DFT results

Compound  Space group  System  Functional  Remark  Result  expt.
V_O–H complex near the a-Al₂O₃/a-InGa₃Zn₂O₈ interface  -  at a depth of 5.2 Å in amorphous Al₂O₃ from interface 1  DFT (r2SCAN)  one site in one model; the passivant doesn't stay bonded at the defect; this method missed its lab check  relaxed O-H bond length, charge +3 1.011 Å; harmonic O-H stretching-mode wavenumber (q = +3) 2847 1/cm; anharmonic O–H stretching frequency, charge state +3 2411 1/cm; harmonic O-D stretching-mode wavenumber in the +3 charge state 2073 1/cm; ν_anh(O-D), charge +3 1848 1/cm  -
wurtzite zinc oxide  -  (F_O–V_Zn) defect complex, defect charge of -1  DFT (r2SCAN)  such values missed their lab check  O 1s binding-energy shift from the defect-free crystal in the initial-state approximation (average of 2 atoms 2.7 Å from the defect center) -1.55 eV; initial-state O 1s BE shift vs. pristine bulk (one atom, 2.8 Å from defect center) -1.52 eV; O 1s binding-energy shift from the defect-free crystal in the initial-state approximation (average of 2 atoms 3.7 Å from the defect center) -0.17 eV; O 1s binding-energy shift from the defect-free crystal in the initial-state approximation (average of 2 atoms 4.0 Å from the defect center) -0.17 eV  -
gas-phase dissociation TiCp2⁺ → TiCp + Cp⁺  -  -  ωB97M-V//ωB97X-D3(BJ)  not checked against measurements; a ground state's spin is unsure  ΔE_diss(0 K) 7.35 eV  -
[Ga(NH₃)₂(H₂O)₄]³⁺ in aqueous solution  -  six-coordinate octahedral, total spin 0  ωB97M-V/SMD//B3LYP-D4 with no outer waters  -  partial charge on Ga from IAO population analysis 1.38 e; average intrinsic atomic orbital (IAO) charge per ammonia ligand 0.33 e; ⟨q_IAO⟩ of the H₂O ligands 0.24 e; IAO charge on the most positive H 0.454 e  -
HF/RuAl(100) (Al-terminated)  -  -  r²SCAN+rVV10//rev-vdW-DF2  the same calculation in rev-vdW-DF2 missed its lab check; some starts fell apart, so it may be short-lived  energy of adsorption (negative = exothermic) -0.34 eV  -
gas-phase reaction CH3 → CH2 + H  -  -  a collision-limit estimate on PBE0-D3(BJ) with Lindemann falloff  not checked against measurements  common logarithm of an upper bound to k in s⁻¹ at 300 °C, N₂ bath gas at 100 Pa -29.8  -
cubic indium phosphide  F4̄3m, #216  S_P defect, defect charge of +1  DFT-PBEsol  -  diagonal element of the isotropic on-site force-constant matrix of S 6.4 eV/Å²  -
Y₃Rh₂Si₃  Cmcm, #63  r2SCAN-optimized geometry with lattice parameters a < b < c  r²SCAN + spin-orbit coupling  -  ballistic conductance per unit area across the (001) plane 0.183 ×10¹⁵ S/m²; ballistic conductance per unit area across the (100) plane 0.319 ×10¹⁵ S/m²; ballistic conductance per unit area across the (010) plane 0.227 ×10¹⁵ S/m²; ballistic conductance per unit area across the (110) plane 0.312 ×10¹⁵ S/m²; ballistic conductance per unit area across the (101) plane 0.316 ×10¹⁵ S/m²; ballistic conductance per unit area across the (011) plane 0.224 ×10¹⁵ S/m²  -
aqueous cleavage of the Ge-Si bond of Ge(OSiH3)2(SiH3)-SiH3 (a cluster model of SiGe under its native oxide) by F⁻  -  3 additional explicit water molecules, 1 M etchant, associative mechanism  r²SCAN-D4/SMD//B3LYP-D4  this method missed its lab check; in ωB97M-V/SMD it lies below a neighboring minimum, so is no barrier from that side  ΔG(TS3, H transfer) vs. separated reactants at 25 °C 109.5 kJ/mol  -
bare Pt(111)  -  one impact of a neutral 14.3 eV Xe atom, incident at 45° from the normal, on a line that passes 1.53 Å from Pt at the top and 1.54 Å from Pt at the top, slab at 0 K, depths below the host's highest atom, negative above it  r²SCAN molecular dynamics  one trajectory, not a mean  nearest-neighbor distance of the projectile at t = 86.7 fs 2.07 Å; nearest-neighbor distance of the projectile at t = 90.3 fs 2.09 Å; nearest-neighbor distance of the projectile at t = 128.8 fs 2.39 Å; nearest-neighbor distance of the projectile at t = 184.9 fs 3.19 Å; nearest-neighbor distance of the projectile at t = 239.8 fs 4.06 Å; nearest-neighbor distance of the projectile at t = 276.5 fs 4.77 Å  -
asymmetric 52.2° grain boundary (5 -11 3)/(-5 -9 7) (Σ31) in fcc Rh  -  -  DFT (r2SCAN)  -  V_exc per unit area 0.26 Å; shortest Rh-Rh contact 2.40 Å  -
hydroxylated rutile SnO2(110), with 4.7 terminal OH and 4.7 bridging OH per nm²  -  reaction O-Sn(NMe2)3* → O-SnH(NMe2)2* + MeN=CH2 (β-hydride elimination; following O-H* + Sn(NMe2)4 → O-Sn(NMe2)3* + HNMe2; the grafted Sn is bonded to one O and one OH of the surface), 1.29 nm² cell  r²SCAN+rVV10  other bonds change too; sensitive to the slab's thickness  Bader charge of the reacting Sn atom at the transition state 2.25 e; Bader charge of the reacting N atom at the transition state -1.26 e; Bader charge of the reacting C atom at the transition state 0.57 e; Bader charge of the reacting H atom at the transition state -0.26 e  -
a-Al₂O₃ with a surface OH coverage of 7.2 per nm²  -  MoOCl4 adsorbed on a full inhibitor layer of acetic acid (bound by AcOH + OH* → C2H3O2* + H2O; 5.4 per nm²), less one molecule per cell,, 1.11 nm² periodic slab model  rev-vdW-DF2//r²SCAN+rVV10  not checked against measurements; includes a rearrangement of the surface; one patch of a glass that a learned potential made; the reference layer relaxed to a lower form; the slab has a lower form  E_ads of the molecule (negative = bound) -0.66 eV  -
La on Zr's site in a stack of orthorhombic Hf0.5Zr0.5O2 between W(001) electrodes with 6.0 more O per nm²  -  site 2.7 Å from the electrode's outer plane (interface 1), 7 O neighbours, 7.5×10¹³ /cm²  LAK  one site in one model; includes a wider rearrangement of the stack; another form of the defect shifts it differently; only its sign was checked against measurements  shift in electron barrier height (positive if the EWF increases) -0.19 eV  -
amorphous Si₂N₂O with surface coverages of 1.7 nm⁻² for NH₂, 3.4 nm⁻² for OH and 3.4 nm⁻² for NH  -  reaction aniline → NHPh* + H* (by N-H scission, opening one of the surface's Si-N bonds), 1.18 nm² periodic slab model  r²SCAN+rVV10  one patch of a glass that a learned potential made; the slab has a lower form  H–N separation at the saddle point for the bond that forms 1.25 Å; N–Si separation at the saddle point for the bond that forms 2.01 Å; d_TS(N–H) of the bond cleaved in the reaction 1.34 Å; d_TS(N–Si) of the bond cleaved in the reaction 1.97 Å; lower limit of the transition-state imaginary frequency 1292 1/cm  -
gas-phase dissociative electron attachment e⁻ + GaMe(AsH3) → Ga(AsH3) + CH3⁻  -  -  B2GP-PLYP-D3(BJ)//ωB97X-D3(BJ)  not checked against measurements  thermochemical onset at 0 K 2.61 eV  -
GaF₃(011̄2) with one added GaF₃ unit  -  reaction Ga(acac)2* + F* + Hacac(g) → Ga(acac)3* + HF(g) at the added Ga atom (originally bonded to 6 F), in-plane supercell area: 2.01 nm2  HSE06-D3(BJ)//r²SCAN+rVV10  not checked against measurements; a state may be metastable; crowded by its periodic images  reaction energy of ligand uptake 0.66 eV  -
CH₃CH(CH₂)CH₃ detachment step on Al–Rh-terminated RhAl(110) (Al(CH₃CH(CH₂)CH₃)2(acac)* → Al(CH₃CH(CH₂)CH₃)(acac)* + CH₃CH(CH₂)CH₃*)  -  acac: acetylacetonate  r²SCAN+rVV10//rev-vdW-DF2  the same calculation in rev-vdW-DF2 missed its lab check; only an estimate, as no saddle converged  activation energy (E_a) relative to the adsorbed reactant state 0.30 eV; TS energy vs. gas-phase reactant -1.83 eV  -
an extra Nb atom in amorphous WN  -  relaxed from the largest voids, mean over sites  PBEsol on r²SCAN geometries  the same calculation in r2SCAN missed its lab check; a learned potential made the glass; single hops understate the barrier to diffusion  single-hop diffusion barrier, easiest hop 1.36 eV; dissolution energy at the saddle point of the lowest-barrier hop, relative to bulk Nb 0.03 eV  -
short-circuited SrRuO₃/BaTiO₃/SrRuO₃ (001) capacitor with a tetragonal P4mm film and RuO₂-terminated electrodes  -  abrupt interfaces, cubic-phase perovskite SrRuO₃ strained to match a single-domain, BaO-terminated film of 25 cation planes  r²SCAN+rVV10  the same calculation in HSE06 missed its lab check; sensitive to spin; a band edge is near the Fermi level in r2SCAN+rVV10, so carriers may spill into the film  Schottky barrier for electrons Φ_Bn (P away from the contact) 1.14 eV; electron Schottky barrier height with polarization pointing toward the interface 0.23 eV; Φ_p (P pointing away from the interface) 1.07 eV; hole barrier height for polarization directed toward the interface 1.98 eV  -
cyclo[CH₂CH₂CH₂CHCH]* on Si-terminated Mo₃Si(110)  -  -  optB88-vdW//rev-vdW-DF2  the same calculation in rev-vdW-DF2 missed its lab check  energy of adsorption (negative = exothermic) -0.85 eV; reaction energy of formation from gaseous CH₄ and gaseous H₂ 3.95 eV  -
TaSi2  P6422  (10-12) surface, outer planes as cut: Si/TaSi/Ta/TaSi at depths of 0.0/0.4/0.8/1.3 Å  RPBE//rev-vdW-DF2  not checked against measurements  work function 4.2 eV  TaSi2 (P6222): work function 4.71 eV (298 K)
amorphous InGaZnO₄  -  O atom (bonded to 3 In and 1 Zn; 3.91 Å from the defect) at interstitial H (charge -1; as H on metal; nearest metals Ga at 1.6 Å, Zn at 1.8 Å, Zn at 2.9 Å, Zn at 3.2 Å and Zn at 3.3 Å)  HSE06 on r²SCAN geometries  such values missed their lab check; a learned potential made the glass; the structure isn't a minimum in HSE06; usually not the lowest form at this charge  ¹⁷O C_Q 3.50 MHz  -
ScRh₃Si₇  R3̄c, #167  crystal structure from r2SCAN  LAK  -  resistivity–mean free path product for transport along a, constant-λ approximation 50.3 ×10⁻¹⁶ Ω m²; ρλ along the c axis at constant λ 125 ×10⁻¹⁶ Ω m²; ρλ product (constant mean free path, from the direction-averaged conductivity) 62.8 ×10⁻¹⁶ Ω m²  -